Calculated properties

[r2SCAN+rVV10] Sr2Ca3Sb4 (P21/c, monoclinic): gap slope with pressure = -43.2 meV/GPa, calculated gap slope with log volume = 1.73 eV, calculated least direct gap slope with log volume = 1.72 eV, hydrostatic bulk modulus = 39.9 GPa
[r²SCAN] SrCoNiGe2 (I-4m2, tetragonal): formation energy = -0.45 eV/atom
[r2SCAN+rVV10] Ag2CuPTe4 (I-4, tetragonal): volume = 28.2 Å³/atom
[r2SCAN shifted to the HSE06 gap] BaAgCd2F8 (P-1, triclinic): refractive index at long wavelengths = 1.61, electronic permittivity = 2.60, refractive index at 589 nm = 1.64, birefringence at long wavelengths = 0.112, birefringence at 589 nm = 0.153, Abbe number = 19
[r²SCAN] K2CaCu6O2(AsO4)4 (C2, monoclinic): volume = 13.6 Å³/atom
[r²SCAN] Ta4Nb3Rh (P4/mmm, tetragonal): nearest neighbours (Ta–Rh) = 2.79 Å, nearest neighbours (Ta–Nb) = 2.83 Å
[r²SCAN] Tl2RuF6 (C2/m, monoclinic): energy above hull = 0.0 meV/atom, cohesive energy = 3.82 eV/atom, density = 7.07 g/cm³, formation energy with spin-orbit coupling = -2.024 eV/atom
[r²SCAN] Mn2CoInC (P4/mmm, tetragonal): states at the Fermi level = 0.37 per eV per atom
[HSE06 with spin–orbit coupling] CdSe (Fm-3m): electron effective mass = 0.18 m_e [observed: CdSe (P63mc): electron mass 0.13 m_e (at Γ)]
[r2SCAN+rVV10] Hf5P2Te4 (R-3m, rhombohedral): volume = 22.9 Å³/atom
[r²SCAN] La4Au2N (Cmce): colour CIELAB (L*) = 76, colour CIELAB (a*) = -2, colour CIELAB (b*) = 11, colour CIELAB (C*) = 11
[r²SCAN] Zr2Ta3Ru (P63/mmc, hexagonal) (remark: metallic, and in good metals electrons carry most of the heat): bulk over shear modulus = 2.38, longitudinal sound speed = 4.85 km/s, transverse sound speed = 2.52 km/s, mean sound speed = 2.82 km/s, Debye temperature = 313 K, minimum lattice thermal conductivity = 0.77 W/(m K)